Computed values

* TiSeTe, freestanding sheet, +1% uniaxial strain along a shortest lattice vector: GGA-PBE density of states within about 0.2 eV of the Fermi level 0.415 states/eV per atom, energy relative to the unstrained cell 0.417 meV/atom, uniaxial stress, positive in tension 0.482 N/m
* Zn3Mn in Pm-3m, no. 221: RPBE density of states within about 0.2 eV of the Fermi level 0.495 states/eV per atom, mean Fermi velocity 4.490 10⁵ m/s, spin polarisation near the Fermi level 3.66 %, largest spin moment on one atom 2.186 μB [measured: Zn3Mn (α): ordered moment = 2.5 μB (for Mn, neutron diffraction)]
* NaLaFeTaO6 in F-43m, at 6 GPa: GGA-PBEsol density of states within about 0.2 eV of the Fermi level 0.364 states/eV per atom
* barium ferroniobate in P4/mmm, no. 123, +2.4% shear strain between [100] and [001]: GGA-PBE density of states within about 0.2 eV of the Fermi level 0.248 states/eV per atom, spin polarisation near the Fermi level -49.56 %, largest spin moment on one atom 3.536 μB, energy relative to the unstrained cell 2.098 meV/atom, shear stress 2.047 GPa
* Al2P3 in C2/m, no. 12: GGA-PBEsol density of states within about 0.2 eV of the Fermi level 0.164 states/eV per atom
* MgY4ScOs2 in R-3m: SCAN density of states within about 0.2 eV of the Fermi level 0.680 states/eV per atom
* AlGaNP in Pmm2, no. 25, +1% biaxial strain in the (010) plane, other dimensions held: LDA (remark: doubtful) density of states within about 0.2 eV of the Fermi level 0.037 states/eV per atom
* Sn2AuPd5 in Amm2, no. 38, at 8 GPa: GGA-PBEsol density of states within about 0.2 eV of the Fermi level 0.350 states/eV per atom
* dimercury oxide in Pn-3m, no. 224, at 1.5 GPa: LDA (remark: doubtful) density of states within about 0.2 eV of the Fermi level 0.239 states/eV per atom
* PtCo2Si6 in P-3m1, no. 164, on the lattice of Co2NiSi6: LDA density of states within about 0.2 eV of the Fermi level 0.222 states/eV per atom
* L10 ZnPd in P4/mmm: AM05+SOC density of states within about 0.2 eV of the Fermi level 0.221 states/eV per atom, mean Fermi velocity 11.09 10⁵ m/s
* VWS2Se2, sheet, on the lattice of NbWS2Se2: revPBE density of states within about 0.2 eV of the Fermi level 0.522 states/eV per atom
* WMo2Ni2 in C2/m, -1% uniaxial strain along [100]: GGA-PBE density of states within about 0.2 eV of the Fermi level 0.652 states/eV per atom, energy relative to the unstrained cell 1.391 meV/atom, uniaxial stress, positive in tension -3.351 GPa
* TmN in Fm-3m, +2.4% shear strain between [001] and [110]: GGA-PBE density of states within about 0.2 eV of the Fermi level 3.509 states/eV per atom, mean Fermi velocity 0.723 10⁵ m/s, spin polarisation near the Fermi level -92.92 %, largest spin moment on one atom 1.714 μB, energy relative to the unstrained cell 2.857 meV/atom, shear stress 2.683 GPa
* gamma-lanthanum metal, at 2 GPa: LDA density of states within about 0.2 eV of the Fermi level 2.672 states/eV per atom, mean Fermi velocity 3.412 10⁵ m/s
* fcc elemental tin, +2.4% uniaxial strain along [111], other dimensions held: GGA-PBEsol density of states within about 0.2 eV of the Fermi level 0.539 states/eV per atom, mean Fermi velocity 14.72 10⁵ m/s, uniaxial stress, positive in tension 1.047 GPa
* titanium(III) nitride, +1.5% uniaxial strain along [111]: GGA-PBE density of states within about 0.2 eV of the Fermi level 0.431 states/eV per atom, mean Fermi velocity 6.904 10⁵ m/s, energy relative to the unstrained cell 2.563 meV/atom, uniaxial stress, positive in tension 5.932 GPa
* TiHfN2 in P4/mmm, no. 123: GGA-PBEsol density of states within about 0.2 eV of the Fermi level 0.394 states/eV per atom, mean Fermi velocity 7.622 10⁵ m/s, shear modulus (Hill average) 179.5 GPa, Young's modulus (Hill average) 445.2 GPa, elastic constant C11 518.2 GPa, elastic constant C12 213.6 GPa
* TiNbTaSi6 in P2, no. 3: LDA density of states within about 0.2 eV of the Fermi level 0.250 states/eV per atom
* alpha-moly disilicide in I4/mmm, no. 139, +0.8% uniaxial strain along [110]: GGA-PBEsol density of states within about 0.2 eV of the Fermi level 0.083 states/eV per atom, energy relative to the unstrained cell 1.198 meV/atom, uniaxial stress, positive in tension 3.528 GPa
* Sn4HgNi in P4/mmm, no. 123, at 6 GPa: GGA-PBE density of states within about 0.2 eV of the Fermi level 0.532 states/eV per atom
* Al2NiPt in P4/mmm, no. 123, +1.12% shear strain between [010] and [001]: LDA density of states within about 0.2 eV of the Fermi level 0.379 states/eV per atom, mean Fermi velocity 7.634 10⁵ m/s
* TiAs in P63/mmc, -1.5% uniaxial strain along [1-100]: r²SCAN+rVV10 density of states within about 0.2 eV of the Fermi level 0.459 states/eV per atom
* ZrBaCs2S4 in P-3m1, no. 164, at 2 GPa: TPSS density of states within about 0.2 eV of the Fermi level 0.859 states/eV per atom
* BaSrNb2O6 in Fm-3m, +1% biaxial strain in the (001) plane: LDA density of states within about 0.2 eV of the Fermi level 0.243 states/eV per atom, energy relative to the unstrained cell 3.489 meV/atom, mean in-plane stress, positive in tension 4.161 GPa
* copper diiodide, freestanding sheet: LDA density of states within about 0.2 eV of the Fermi level 1.134 states/eV per atom
* Fe2CoNiB4 in Pm, +2% biaxial strain in the (010) plane: GGA-PBEsol density of states within about 0.2 eV of the Fermi level 0.446 states/eV per atom, spin polarisation near the Fermi level -48.04 %, largest spin moment on one atom 0.808 μB, mean in-plane stress, positive in tension 7.918 GPa
* β-MgAgSb in P4/nmm, no. 129: revPBE+D3(BJ) density of states within about 0.2 eV of the Fermi level 0.293 states/eV per atom
* barium silicide in I41/amd, no. 141: LAK density of states within about 0.2 eV of the Fermi level 0.312 states/eV per atom
* Ir2B3 in C2/m, no. 12: GGA-PBE density of states within about 0.2 eV of the Fermi level 0.314 states/eV per atom
* Sn2SbNbO6 in Pmm2, no. 25: GGA-PBEsol density of states within about 0.2 eV of the Fermi level 0.242 states/eV per atom
* Cu4As2Se in P-6m2: r²SCAN density of states within about 0.2 eV of the Fermi level 0.588 states/eV per atom